DFT results

Within r2SCAN, Sc3VC4 (space group Immm) is found to have a ΔHf of -0.57 eV/atom. Within r²SCAN+rVV10, Y2ZnNiSe5 (space group R3m, #160) is found to have a net spin moment of 0.01 μB/atom. Within r2SCAN, FrDy2AlO5 (space group I4/mcm) is found to have an average volume per atom of 14.0 A^3/atom. Within HSE06, sodium nitrate (space group P4_332, #212) is found to have a calculated Eg^dir of 5.90 eV. Within GW (G₀W₀@r²SCAN), C2NF3 (space group R3m, #160) is found to have a calculated Eg of 13.28 eV. zinc zirconate (space group P2_1, #4) was studied in r2SCAN, where its calculated Eg^dir equals 1.82 eV. Within r2SCAN, Fe2Al2Si3 (space group P6_3/mmc, #194) (remark: the magnetic order is undecided) is found to have a largest site-resolved magnetic moment of 0.11 μB, a μ_0M_s of 0.03 T, a magnitude of the spin polarization at the Fermi level of 28 % and an E(lowest non-FM order) − E(FM) of 1 meV per magnetic atom. boron monoselenide (space group R-3m, #166) was studied in r²SCAN+rVV10, where its modulus of rigidity (G) equals 40 GPa and its E-modulus equals 95 GPa. 3R-silver chromite was studied in r²SCAN+U, where its net spin moment equals 0.00 μB/atom. Li2CaB6Te2 (space group Cm, #8) was studied in r²SCAN+rVV10, where its average volume per atom equals 16.2 A^3/atom. Within r2SCAN, the (001) surface of Y12FeCo4Pb (space group Immm) is found to have a WF of 3.00 eV. MnFeAl (space group I4mm, #107) was studied in r2SCAN, where its calculated Eg equals 0.00 eV.